Computed values

Task: estimate the DFT-HSE06 result for an O vacancy with added N near the interface of amorphous SiO2 on amorphous InGaZnO4 (5.6 Å into the amorphous SiO2 from interface 1) (remark: one site in one model; a lower state of another sort isn't counted; not checked against measurements).
Answer: passivation reaction energy (negative if exothermic) exchanging atoms with N2 molecules (Fermi level at mid-gap of amorphous InGaZnO4) 4.27 eV and passivation reaction energy (negative if exothermic) from NH3, releasing 3/2 H2 (Fermi level at mid-gap of amorphous InGaZnO4) 5.38 eV

Task: estimate the DFT-r2SCAN result for a Ga atom (bonded to 4 O; 3.26 Å from the defect) at an O vacancy holding one H (charge -1; as H on metal; the missing O was bonded to 1 Ga and 2 Zn; nearest metals Zn at 1.6 Å, Ga at 1.7 Å, Zn at 2.1 Å, Zn at 3.2 Å and Ga at 3.3 Å) in amorphous InGaZnO_x (In/Ga/Zn molar ratio 1/1/2) (remark: not checked against measurements; a learned potential made the glass; it may ionize in a larger cell; metals trap two of the electrons, and in HSE06 such forms are almost never as stable as charge +1; without the cell's charged background, about 0.2 eV higher per unit of positive charge; with the core hole its sign may differ).
Answer: initial-state Ga 1s binding-energy shift (relative to its element's mean in the defect-free film) -0.21 eV and initial-state Ga 1s binding-energy shift (relative to the same atom without the defect) -0.20 eV

Task: estimate the PBEsol ΔSCF on HSE06 geometries result for an added C atom (bonded to 3 H at 1.09 Å and 1 Si at 1.86 Å; 1.3 Å into the amorphous SiO2 from the Si0.75Ge0.25/SiO2 interface at the channel's lower face) at a Si dangling bond (backed by two Ge and one O) with added CH3 (charge 0; 1.1 Å into the amorphous SiO2 from the Si0.75Ge0.25/SiO2 interface at the channel's lower face) in a stack of HfO₂/SiO₂/Si₀.₇₅Ge₀.₂₅(001) (channel strained to Si) (remark: atoms' shifts narrowly missed their lab check; one small model of the interface; the alloy is an ordered stand-in).
Answer: core-level C 1s binding energy (from the valence band maximum of Si0.75Ge0.25, calibrated to one measured line) 284.09 eV

Q: What does DFT-r2SCAN give for Co migration by the vacancy mechanism in Au in Fm-3m (on Au's site, paired with a vacancy of Au)?
A: The Bader charge of Co (at the transition state) is 0.66 e, the magnetic moment of Co (at the transition state) is 2.10 μB, the relaxation volume (at the transition state) is -7.7 Å³ and the shortest Co-Au distance (at the transition state) is 2.58 Å.

Q: What does RPBE + harmonic transition-state theory on rescaled r2SCAN geometries and vibrations give for Cᵢ diffusion in Mo₃Si in Pm-3n, No. 223 (under 1 bar each of CH4 and H2, as if the solution stayed dilute and no compound formed) (remark: not checked against measurements)?
A: The log10 of the permeability in atoms/(m s) (100 °C) is -35.4, the log10 of the permeability in atoms/(m s) (400 °C) is -7.1 and the log10 of the permeability in atoms/(m s) (800 °C) is 6.2.

Task: estimate the ωB97M-V/C-PCM//B3LYP-D4 result for the aqueous cleavage of the Si-N bond of Si(SiH3)3-NHSiH3 (a cluster model of silicon-rich nitride) by acid hydrolysis with H3O⁺ (3 further explicit waters, etchant at 1 mol/L, associative path) (remark: this method missed its lab check; in ωB97M-V/SMD it lies below a neighboring minimum, so is no barrier from that side).
Answer: Gibbs energy of the second transition state relative to the separated reactants (Si-N breaks and H transfer, 25 °C) 30.8 kJ/mol

Q: What does HISS give for V_N-Be_Al in wurtzite AlN (net spin 0 μB at charge 0 and 1 μB at charge -1) (remark: such barriers missed their lab check, and real ones can be far lower)?
A: The Marcus capture barrier (electron capture at charge 0) is 0.00 eV.

Q: What does PBEsol on rescaled r2SCAN geometries give for Iᵢ diffusion in TiSi₂ in Fddd, No. 70 (at rest I takes a site of Si and pushes that atom out, with a the shortest axis and c the longest) (remark: not checked against measurements; the small cell strains the interstitial, raising its energy; the small cell strains the saddle, raising its energy; one hop wasn't confirmed by a DFT saddle, so a barrier may be higher; by separate channels that join only at a higher energy)?
A: The migration barrier for diffusion within the (010) plane (without zero-point energy) is 2.94 eV and the migration barrier for diffusion within the (010) plane (with zero-point energy from r2SCAN) is 2.93 eV.

Task: estimate the r2SCAN+rVV10 result for Si2H6 adsorbed on fluorinated β-Ga2O3(010), with 2.9 terminal F and 8.7 bridging F per nm² (coverage 0.73 per nm², intact) (remark: the surface is metastable, as it has a lower form; at best metastable, as a reacted form is lower in r2SCAN+rVV10; some Bader basins are ill defined).
Answer: net Bader charge on the adsorbate 0.19 e

Task: estimate the TASK on r2SCAN geometries result for P-site-doped BP (F-43m) with 6.7×10²⁰ C atoms per cm³ (1.56% of that sublattice) (periodic array of neutral dopants, at the undoped r2SCAN lattice, no spin-orbit coupling) (remark: not checked against measurements).
Answer: Fermi level below the valence band edge (undoped host with as many holes in rigid bands) 0.260 eV and density of states at the Fermi level (undoped host with as many holes in rigid bands) 4e+21 per eV per cm³

Q: What does optB88-vdW//rev-vdW-DF2 give for SiH₃CH₃ adsorbed on (112)-oriented, Si-terminated tetragonal WSi₂ after prior adsorption of 18.5 W atoms/nm² (1.24 nm² cell) (remark: the same calculation in rev-vdW-DF2 missed its lab check on clean surfaces; an adsorbed state may be short-lived; it may split as it lands; the layer is metastable; it binds differently on the clean surface)?
A: The change in adsorption energy from the clean surface (positive if weaker) is -2.40 eV.

Task: estimate the r2SCAN with a full core hole result for an O atom (neighbours Ga at 1.92 Å (which has 5 O), In at 2.11 Å (5 O), In at 2.23 Å (6 O), In at 2.40 Å (4 O); 2.73 Å from the defect) at an O vacancy (charge 0; the missing O was bonded to 2 In and 1 Ga; nearest metals Ga at 1.6 Å, In at 2.0 Å, In at 2.3 Å, In at 3.6 Å and In at 3.7 Å) in a-In-Ga-O (cation ratio In:Ga = 1:1) (1 eV broadening, energy scale calibrated to ZnO's measured peak) (remark: such values missed their lab check; a learned potential made the glass).
Answer: onset of the O K-edge absorption (where the cross-section reaches 0.25 Mb) 531.68 eV, centroid of the O K-edge absorption (over 528 to 548 eV) 538.34 eV, peak energy of the O K-edge absorption (1st of 2 peaks) 534.5 eV and peak energy of the O K-edge absorption (2nd of 2 peaks) 540.2 eV

Task: estimate the r2SCAN+rVV10 result for a gain peak (mostly the Ge-H stretch of GeH bonded to three Si) in the infrared difference spectrum (after less before, reacting groups only, field normal to the surface, 20 cm-1 line width) of the step SnH4(g) → SnH3* + H* (at neighbouring atoms of two dimers in one row (bare Ge and bare Ge)) on bare silicon (001) surface with a 2×1 reconstruction (2.4 nm² cell) (remark: the product may have lower forms).
Answer: harmonic wavenumber 2056 cm-1

Q: What does DFT-HSE06 give for Sn on Hf's site next to interstitial N in monoclinic HfO2 in P21/c (charge +2, spin 1/2, about C1 symmetry, nucleus: O with 1 N at 1.34 Å and 2 Hf at 2.19 to 2.26 Å, 1.34 Å from the atom with the most spin)?
A: The isotropic ¹⁷O hyperfine coupling a is -18.2 MHz, the axial ¹⁷O hyperfine coupling b (A∥ = a + 2b) is -28.5 MHz, the quadrupole coupling eQVzz/h of ¹⁷O is -11.4 MHz, the field-gradient asymmetry η is 0.22, the net spin on the atom (in its Voronoi cell) is 0.148 electrons and the net s spin on the atom (in its PAW sphere) is 0.003 electrons.

Q: What does rev-vdW-DF2 give for SiH₃SiH* → SiH₃* + SiH* on the Si-terminated ZrSi₂(021) surface (c < a < b) (remark: the barrier may be far too high, as the path may not begin at the reactant's lowest pose; the path may not begin at the reactant's pose)?
A: The Si-Si distance in the transition state (breaking bond) is 2.57 Å, the magnitude of the transition state's imaginary frequency (rigid slab) is 121 cm-1, the net Bader charge on the adsorbate in the transition state is -0.36 e and the zero-point correction to the forward barrier is -0.02 eV.

Q: What does PBEsol ΔSCF on r2SCAN geometries give for Si_Ge-F_O in rutile GeO₂ in P4₂/mnm, No. 136 (charge +1, atom: Si with 5 O at 1.70 to 1.77 Å and 1 F at 2.10 Å, part of the defect) (remark: such values missed their lab check; the frozen core may make Si's shifts 10 to 20% too large)?
A: The core-level Si 2p binding-energy shift (relative to Si on Ge's site at charge 0) is 0.45 eV.

Task: estimate the RPBE result for a zinc adatom on niobium (110) (remark: the same calculation in r2SCAN+rVV10 missed its lab check on barriers).
Answer: hopping diffusion barrier in the easiest direction 0.105 eV

Task: estimate the ωB97M-V//r2SCAN+rVV10 result for the etch step (*O)3Si(OH) + HF(g) + H2O(g) → (*O)3SiF + H2O(g) + H2O(g) (HF replacing OH, with H2O as the proton's relay) on SiO₂(101) (α-cristobalite) with a surface hydroxyl density of 4.9 nm⁻² in the form of single silanols (1.63 nm² cell) (remark: not checked against measurements).
Answer: co-adsorption energy of both molecules before reaction (negative if bound) -1.25 eV, reaction energy (from the separated reactants to the separated products) -0.22 eV, reaction energy (from the separated reactants to the separated products, at the best site found) -0.32 eV, reaction energy (from the separated reactants to the adsorbed products, before desorption) -1.38 eV and desorption energy of both gaseous products 1.16 eV

Q: What does r2SCAN with a full core hole give for an O atom (neighbours Zn at 1.94 Å (which has 4 O), Zn at 1.95 Å (4 O), In at 2.08 Å (5 O)) in amorphous In-Zn oxide (In:Zn = 2:1) (defect-free, quenched sample 7, 1 eV broadening, energy scale calibrated to ZnO's measured peak) (remark: not checked against measurements; a learned potential made the glass)?
A: The peak cross-section of the O K-edge absorption (1st of 3 peaks) is 1.12 Mb, the peak cross-section of the O K-edge absorption (2nd of 3 peaks) is 0.63 Mb and the peak cross-section of the O K-edge absorption (3rd of 3 peaks) is 0.48 Mb.

Q: What does r2SCAN with semicore states give for an O atom (bonded to 2 In and 2 Ga at 1.86 to 2.19 Å) in a-In-Ga-O (cation ratio In:Ga = 1:2) (defect-free, quenched sample 7) (remark: such values missed their lab check; a learned potential made the glass)?
A: The quadrupole coupling C_Q of ¹⁷O is -1.55 MHz.

Task: estimate the LAK with a full core hole on r2SCAN geometries result for an O atom (neighbours Ga at 1.83 Å (which has 4 O), Ga at 1.91 Å (5 O), In at 2.07 Å (6 O)) in amorphous InGaZnO_x (In/Ga/Zn molar ratio 2/1/1) (defect-free, quenched sample 6, 1 eV broadening, energy scale calibrated to ZnO's measured peak) (remark: such values missed their lab check; a learned potential made the glass).
Answer: onset of the O K-edge absorption (where the cross-section reaches 0.25 Mb) 532.42 eV, centroid of the O K-edge absorption (over 528 to 548 eV) 538.80 eV, peak energy of the O K-edge absorption (1st of 2 peaks) 534.6 eV and peak energy of the O K-edge absorption (2nd of 2 peaks) 540.1 eV

Q: What does ωB97M-V/SMD//B3LYP-D4 give for aqueous Si–Si hydrolysis of the silicon model cluster Si(SiH₃)₂(OH)–SiH₃ (6 further explicit waters, in pure water, associative path) (remark: this method missed its lab check)?
A: The electronic energy of the second transition state relative to the separated reactants (H transfer) is 38.2 kJ/mol.

Task: estimate the DFT-r2SCAN result for Sc_Al near the a-Al₂O₃/a-InGa₃Zn₂O₈ interface (0.1 Å into the amorphous InGa3Zn2O8 from interface 1, at a site bonded to 5 O, Fermi level at the VBM of amorphous InGa3Zn2O8, against hcp Sc and fcc Al) (remark: one site in one model; not checked against measurements).
Answer: formation energy (charge 0) -0.47 eV

Q: What does rev-vdW-DF2//r2SCAN+rVV10 give for AlMe2(OiPr) adsorbed on bare Cu2O(111) (coverage 0.81 per nm², reacted: split into AlC4H10O (on Cu and O) and CH3 (on O), 1 Al-C bond opened) (remark: not checked against measurements; counts from the monomer, though the vapour can be largely dimers; other products may be lower)?
A: The reactive adsorption energy from the gas (negative if exothermic) is -3.36 eV.